First-principles data

r²SCAN run on Mg₅InSb₄ in Cm, H at an interstitial site finished: change of the cell's net moment with one H atom added = 0.00 μB
BEEF-vdW run on Pt₃AgSn₄ in P6₃/mmc, H at an interstitial site finished: change of the cell's net moment with one H atom added = 0.00 μB